Nb<sub>2</sub>B<sub>3</sub> [Cmcm], single-crystalline, (011) top surface, I ∥ [100], specularity parameter p = 0 at all surfaces; r2SCAN + a Boltzmann size-effect model (remark: not checked against measurements; its bulk resistivity comes from a calculation that missed its lab check); resistivity of a 5 nm wide square wire at 295 K 37.4 μΩ·cm; resistivity of a 10 nm wide square wire at 295 K 24.2 μΩ·cm; resistivity of a 20 nm wide square wire at 295 K 17.6 μΩ·cm
gas-phase negative ion formation via e⁻ + TaClBr<sub>2</sub> → TaClBr⁻ + Br; CCSD(T)//ωB97X-D3(BJ) (remark: not checked against measurements; a ground state's spin is unsure); thermochemical reaction threshold ΔE(0 K) 2.36 eV
gas-phase reaction VBr4 + H2O → VBr3(OH) + HBr; transition-state theory on ωB97M-V//PBE0-D3(BJ) (remark: not checked against measurements; the barrier from the reactants' complex may be much higher); log10 k<sub>eff</sub> (s⁻¹) per molecule at 100 Pa co-reactant pressure and 200 °C -1.8; log10 k<sub>eff</sub> (s⁻¹) per molecule at 100 Pa co-reactant pressure and 300 °C -0.9; log10 k<sub>eff</sub> (s⁻¹) per molecule at 100 Pa co-reactant pressure and 400 °C -0.3
N dopant at the O site of amorphous Ga-Zn-O with cation ratio Ga:Zn = 1:5, O site with original O–Zn bond lengths of 1.93, 1.95, 1.95 and 2.02 Å, E<sub>F</sub> at the CBM, referenced to ½N<sub>2</sub> and ½O<sub>2</sub>; hybrid DFT (HSE06) (remark: a learned potential made the glass; not checked against measurements, and a related check on crystals missed; one site in one model); energy of formation for charge state +1 6.24 eV; energy of formation for charge state -1 3.58 eV
amorphous InGaZnO4 of low density (5.53 g/cm³), O atom (bonded to 1 In and 2 Ga at 1.84 to 2.17 Å), defect-free, quenched sample 1; HSE06 on r2SCAN geometries (remark: such values missed their lab check; a learned potential made the glass); ¹⁷O NMR quadrupolar coupling parameter C_Q 4.63 MHz
a-In–Ga–Zn–O with cation ratio In:Ga:Zn = 2:1:1, In atom (bonded to 5 O at 2.07 to 2.16 Å), pristine, quenched model 6; LAK on r2SCAN geometries (remark: such values missed their lab check, which had only other elements; a learned potential made the glass); ¹¹⁵In quadrupolar coupling constant C_Q 195 MHz
4H-SiC(0001), with one H on each top Si atom, after adsorbing 6.1 HCl per nm², removal of one surface atom as CCl4(g), 0.98 nm² cell; HSE06//r2SCAN+rVV10 (remark: not checked against measurements; a rebuilt layer, which a real surface needn't reach; an upper bound; on the hexagonally stacked one of this polytype's two terraces); lowest removal energy found among the sites, with any ligands supplied by the surface 7.26 eV
ZrCl3 [P63/mcm]; r2SCAN+rVV10//rev-vdW-DF2 (remark: not checked against measurements; has imaginary modes; open d shells are described poorly without a U); harmonic formation enthalpy at 298 K relative to solid Zr and gaseous Cl<sub>2</sub> at 1 bar -2.094 eV/atom
OH-covered Cu<sub>2</sub>O(100) (5.6 bridging OH per nm²), a model for native Cu oxide, reaction O-H* + Ru(tmm)(CO)3 → O-Ru(CO)3(tmm·H)* (Ru(tmm)(CO)3 = tricarbonyl(trimethylenemethane)ruthenium) at a full inhibitor layer of aniline (bound by aniline + OH* → C6H6N* + H2O; 4.2 per nm²), surface cell area 1.43 nm², p = 10 Pa; transition-state theory on optB88-vdW//r2SCAN+rVV10 (remark: not checked against measurements; from a constrained structure, not a true saddle; the final products' energy is unknown; with estimated vibrations); log₁₀ of the net reaction rate per surface site (s⁻¹) at 150 °C, side reactions ignored -43.8; log₁₀ of the net reaction rate per surface site (s⁻¹) at 250 °C, side reactions ignored -35.6; log₁₀ of the net reaction rate per surface site (s⁻¹) at 350 °C, side reactions ignored -30.0
β-Si3N4(0001) with 6.0 NH2 and 6.0 NH per nm², C atom (in C10H24MoN3; bonded to 3 H and N; one of 2 alike) of the adsorbed product of the step N-H* + Mo(NtBu)2(NMe2)2 → N-Mo(NtBu)2(NMe2)* + HNMe2, coverage 0.67 per nm²; PBEsol ΔSCF on r2SCAN+rVV10 geometries (remark: not checked against measurements; the product may have lower forms); core-level C 1s binding-energy shift (relative to C bonded to 3 H and N in gaseous Mo(NtBu)2(NMe2)2) -1.04 eV
single Au adatom on the Ru(0001) surface; r2SCAN+rVV10 (remark: the program warned about an electronic state); shortest interatomic distance to Ru at the top of the lowest hopping barrier 2.61 Å; elevation above the unadsorbed surface's outermost atom at the activated state of the easiest hop 2.20 Å; Bader charge in the transition state (TS) of the easiest hop -0.27 e; Hirshfeld spin moment (absolute value) of the diffusing adatom at the top of the lowest hopping barrier 0.00 μB
adsorbed atomic Cl on Si-terminated PtSi(011) (cell with b < a < c); r2SCAN+rVV10//rev-vdW-DF2 (remark: the same calculation in rev-vdW-DF2 missed its lab check on binding energies); adsorption free energy in the harmonic approximation at 200 °C and 10 Pa -3.02 eV; adsorption free energy in the harmonic approximation at 300 °C and 10 Pa -2.81 eV; adsorption free energy in the harmonic approximation at 400 °C and 10 Pa -2.61 eV